DFT results

| formula | symmetry | system | theory | result |
|---|---|---|---|---|
| intermetallic Mg2CoGa3 | Cmcm | - | r2SCAN | formation energy -0.18 eV per atom |
| ScZrPSe | R3m | - | r2SCAN | free-carrier plasma frequency 2.16 eV; root-mean-square Fermi velocity 3.67 ×10⁵ m/s; ρ·λ 43.1 ×10⁻¹⁶ Ω m²; ω_p,min 1.43 eV; ω_p,max 2.45 eV; ρ_0λ along the best axis 34.5 ×10⁻¹⁶ Ω m² |
| Y2TeO6 | P21/c | - | r2SCAN | Y 4d electron count per atom (filled states) 1.1; centre of gravity of the occupied Y 4d states with respect to the top of the valence band -2.47 eV; Te 5s electron count per atom (filled states) 0.7; centre of gravity of the occupied Te 5s states with respect to the top of the valence band -8.68 eV; Te 5p electron count per atom (filled states) 1.2; centre of gravity of the occupied Te 5p states with respect to the top of the valence band -4.93 eV |
| stillwellite-type barium borophosphate | - | - | r2SCAN | Ba 5p electron count per atom (filled states) 5.9; centre of gravity of the occupied Ba 5p states with respect to the top of the valence band -10.22 eV; B 2p electron count per atom (filled states) 1.1; centre of gravity of the occupied B 2p states with respect to the top of the valence band -6.36 eV; P 3p electron count per atom (filled states) 1.1; centre of gravity of the occupied P 3p states with respect to the top of the valence band -5.28 eV |
| PtTi4S8 (platinum titanium sulfide) | C2/m | - | r2SCAN | elastic constant C46 -10.4 GPa |
| Pt2AgGe4 (platinum silver germanide) | C2/m | - | r2SCAN | CIELAB lightness L* 81; CIELAB a* 4; CIELAB b* 6; chroma C* 7 |
| Y2Au2Si3 | Cmcm | - | r2SCAN | Si–Si nearest-neighbor distance 2.31 Å; nearest-neighbour Au–Si distance 2.47 Å; nearest-neighbour Y–Si distance 3.00 Å |
| Sr2PdAgN (strontium palladium silver nitride) | P4/mmm | - | r2SCAN | ρλ product along the least favorable axis 41.2 ×10⁻¹⁶ Ω m² |
| La2RhIn6Sn2 | P4/mmm | - | r2SCAN | unscreened plasma energy of the conduction electrons 4.36 eV; smallest principal value of unscreened ħω_p 3.35 eV; lowest plasmon excitation energy 12.50 eV; LSPR quality factor −ε′/ε″ (λ = 633 nm) 0.46; percentage of solar radiation absorbed by an opaque slab 33 %; T_vis of a 10 nm film 21 % |
| Tl3NbSe2S2 | Fmm2 | - | r2SCAN+SOC | VB spin splitting 9 meV; k-linear spin-splitting coefficient of the valence band 0.29 eV Å; spin splitting of the conduction band 46 meV; spin-splitting parameter α of the conduction band 0.51 eV Å |
| intermetallic Ti5Nb2Mo2 | C2/m | - | r2SCAN | average partial charge on titanium by Bader partitioning 0.84 e; average partial charge on niobium by Bader partitioning -0.47 e; average partial charge on molybdenum by Bader partitioning -1.63 e |
| intermetallic La2NiIr2 | Immm | 193Ir Mössbauer effect | r2SCAN | chemical isomer shift of Ir relative to iridium metal 1.85 mm/s |